First-principles data

Within PBEsol, Na at the Ca position (Na_Ca) in SrCaGaSi in Amm2 (substitution level 1/7) (remark: doubtful: it relaxed to a cell whose proportions differ from the given one's by over 8%) is found to have a ΔE_sub of 1.1 eV.

Ni substituting for Rh in RhPtGe in F-43m (1 in 8) was studied in HSE06, where its ΔE_sub equals 0.7 eV.

TiV₅Co₅Ir in Cm was studied in PBEsol, where its electronic density of states near the Fermi level (within about 0.4 eV) equals 1.150 states/eV per atom, its electron spin polarization in an energy window around EF equals 32.45 %, its highest spin moment of any atom equals 1.298 Bohr magnetons and its ΔE_mix vs. Immm Ti₆Co₅Ir and Immm V₆Co₅Ir equals 5.926 meV atom⁻¹.

A neutral Sc interstitial in Sc3Se in Pnma (32-atom cell, Se-rich) was studied in SCAN+rVV10 (remark: doubtful: it includes the strain energy of another functional's geometry), where its defect formation energy equals 3.8 eV.

Within HSE06, CsLiTeCl₆ in P312 is found to have a computed electronic band gap of 3.9 eV.

The (0001) surface of RhPt₃Sb₈ in R3̄ (film thickness 3.7 Å) was studied in PBEsol, where its WF equals 4.6 eV.

Within HSE06, the (001) surface of CaSnF₆ in Fm3̄m (film thickness 12.7 Å) is found to have a computed electronic band gap of 7.4 eV.

Within HSE06, a neutral Pt vacancy (V_Pt) (12-fold site) in Pt₂PdAl in Fmmm (32 atoms/cell) is found to have an electronic density of states near the Fermi level (within about 0.4 eV) of 0.419 states/eV per atom.